Computed values

amorphous phase of In-Ga-Zn-O with 3:1:1 cation stoichiometry, Zn atom (bonded to 5 O; 2.21 Å from the defect) at an O vacancy (charge +2; the missing O was bonded to 2 In and 2 Zn; nearest metals Zn at 2.2 Å, In at 2.5 Å, Zn at 2.6 Å, In at 2.7 Å and Zn at 3.6 Å) by r2SCAN meta-GGA (remark: not checked against measurements; a learned potential made the glass; without the cell's charged background, about 0.2 eV higher per unit of positive charge; with the core hole its sign may differ) → Zn 1s XPS binding energy shift (initial-state approximation) referenced to the mean of all Zn sites in the defect-free film 0.58 eV, change in the atom's initial-state Zn 1s binding energy on introducing the defect 0.64 eV
cubic MgAl2O4 [Fd-3m, No. 227], spinel, uniaxial-stress tension along [100] by RPBE (remark: the same calculation in r2SCAN missed its lab check; in r2SCAN an instability sets in before the peak) → ideal strength in tension (first peak of the true stress vs. strain curve) 19.4 GPa
amorphous phase of In-Ga-Zn-O with 3:2:1 cation stoichiometry, Zn atom (neighbours O at 1.97, 2.01, 2.06, 2.10 and 2.16 Å; nearest metal Ga at 3.01 Å), undefected host, quenched structure no. 6 by LAK ΔSCF on r2SCAN geometries (remark: not checked against measurements; a learned potential made the glass) → EB(Zn 2p) − ⟨EB(Zn 2p, defect-free film)⟩ -0.10 eV
bare Ag(111), C atom (in CH3; bonded to 3 H, and to Ag of the surface) of the adsorbed product of the step AlMe3 → AlMe2* + Me*, coverage 0.87 per nm² by PBEsol ΔSCF on r2SCAN+rVV10 geometries (remark: not checked against measurements; the product may have lower forms) → vacuum-referenced C 1s BE shift (adsorbate-free substrate's work function added) from the vapor-phase AlMe3 value for C with bonds to 3 H and Al -2.25 eV
reaction Si3H8* → SiH3SiHSiH3* + H* on Si-terminated TaSi2(10-12) precovered with 7.9 CH3O per nm², 1.53 nm² of surface per periodic cell by RPBE//rev-vdW-DF2 (remark: the layer has a lower arrangement that the search missed; the surface itself rearranges; counts from the reactant's rearranged layer; the top may be too high, as its layer is in a higher form than the reactant's; the search may have missed a lower arrangement of the layer; may include a further rebuilding of the surface; getting through the layer probably has a higher barrier; only an estimate, as no saddle converged; it binds differently on the clean surface; further bonds break past the saddle) → transition-state destabilisation relative to the clean surface, both energies referenced to the gas (positive = less stable) 2.67 eV
rock-salt MgO, rhodium incorporated on the magnesium sublattice, charge -1, spin 1, about Oh symmetry by PBEsol on HSE06 geometries → total spin-up minus spin-down population of the Mg atoms 0.01 electrons, total spin-up minus spin-down population of the O atoms 0.44 electrons, total spin-up minus spin-down population of the Rh atoms 1.54 electrons
free-standing θ-Al2O3(001) slab (C2/m) with 6 cation layers, 11.8 × 2.9 × 5.6 Å cell setting, 2×1 lateral supercell, uptake of 3 HF per 34 Å² of each surface by r2SCAN+rVV10 (remark: not checked against measurements) → ΔE_ads per HF vs. the bare slab (exothermic if negative) -2.369 eV
bilayer of H-MoSeTe (Se-Mo-Te from the bottom) in AbA BaB stacking, stacking listed bottom to top, anions in uppercase by r2SCAN+rVV10 → interlayer gap Δz between the interfacial atomic planes 3.387 Å, interlayer shear mode (SM) frequency for rigid layers 16.3 1/cm, interlayer breathing frequency ωLB in the rigid-layer model 27.4 1/cm
BaTiO3-based perovskite alloy with 1 Ca on the Ba sublattice and 1 Hf on the Ti sublattice per 8 formula units, single SQS, zero stress, space group R3m by r2SCAN+rVV10 (remark: not checked against measurements) → effective coordination number (ECoN) of Ca 9.1, largest Ca displacement magnitude u_max from ideal positions 0.38 Å, average distance from Ti to its bonded neighbors 1.943 Å, shortest Ti–X bond (X = any bonded atom) 1.855 Å, effective coordination number (ECoN) of Ti 5.1, largest Ti displacement magnitude u_max from ideal positions 0.21 Å
(001)-oriented fluorinated monoclinic ZrO2 with 7.5 bridging F per nm², recoil ejection of ZrF from the surface, E_kick = 12.28 eV away from the surface along its normal, on ZrF as a whole incl. bridging ligands, single run, 4 Zr-O, 1 Zr-F and 1 F-Zr anchoring bonds, Zr 1.14 Å below the topmost atom, 1.07 nm² cell, 0 K, fragment tracked as kicked atoms with attached ligands, dissociated ones removed by r2SCAN molecular dynamics (remark: may be off, as the trajectory didn't conserve energy well) → μ of the departing fragment within its integration spheres at 149.72 fs 0.00 μB, μ of the departing fragment within its integration spheres at 212.71 fs 0.00 μB
initially clean rutile SnO2(110) with 3.1 O atoms per nm² each replaced by 2 Br atoms, simulation cell with a 1.29 nm² cross-section parallel to the surface by r2SCAN+rVV10 (remark: from a provisional projection; sensitive to the slab's thickness) → mean Br-Sn ICOHP for added Br bonded to 1 Sn -5.01 eV, mean BO(Br–Sn) by ICOBI, added Br bonded to 1 Sn 0.76
InP [F-43m], Si on P's site at the In core of the Lomer edge dislocation, Burgers vector 1/2⟨110⟩, line along ⟨110⟩, glide plane (001), core structure: 5/7 ring, one defect per 16.7 Å of line by r2SCAN meta-GGA (remark: this method missed its lab check in Si; the core shifts or is rebuilt, so it depends on the defects' spacing; includes the potential of a charged line, which depends on the cell; the crystal between the cell's cores is strongly sheared) → segregation energy to the dislocation with EF at VBM + 0.37 eV, sign chosen so that positive means attraction 0.77 eV, segregation energy to the dislocation with EF at VBM + 0.61 eV, sign chosen so that positive means attraction 0.55 eV
zircon (ZrSiO4), gallium incorporated on the silicon sublattice by DD-RSH-CAM (remark: this method missed its lab check) → E(0/-) - E_VBM 1.93 eV, E_CBM - E(0/-) 6.07 eV
gas-phase ligand-exchange TS for ReF6 + AlCl3 → ReClF5 + AlCl2F, spin doublet, elementary step 1 of 2 by ωB97X-D3(BJ) → d(Re–F) for the bond broken by the reaction 1.97 Å, Re-F Mayer bond order (bond broken by the reaction) 0.58, d(Al–Cl) for the bond broken by the reaction 2.12 Å, Al-Cl Mayer bond order (bond broken by the reaction) 1.02, Re–Cl distance (bond formed in the reaction) 3.27 Å, Mayer bond order of the Re–Cl bond formed in the reaction 0.23
the gas-phase ion-pair formation e⁻ + MnCp(CO)(CNMe) → MnCp(CO)⁺ + CNMe⁻ (as loosely held pieces) + e⁻, CNMe: methyl isocyanide by r2SCAN-D4//ωB97X-D3(BJ) (remark: not checked against measurements; a ground state's spin is unsure) → Eth (thermochemical, 0 K) 8.20 eV
the reaction Ru(PhEt)(chd)* → Ru(PhEt)* + chd* on Ru(0001) precovered with 0.6 PhEt per nm², 1.59 nm² cell, PhEt: ethylbenzene, chd: 1,3-cyclohexadiene by harmonic transition-state theory on rev-vdW-DF2 (remark: this method missed its lab check on clean surfaces' barriers; the barrier may be too high, as the path starts above the reactants' lowest state; may be too fast, as any rise to the separated fragments isn't counted; further bonds break past the saddle) → lg(k_fwd/s⁻¹) at 200 °C -26.9, lg(k_fwd/s⁻¹) at 300 °C -19.6, lg(k_fwd/s⁻¹) at 400 °C -14.5, log10 of the reactive sticking probability at 300 °C, assuming no blocking by the layer -22.7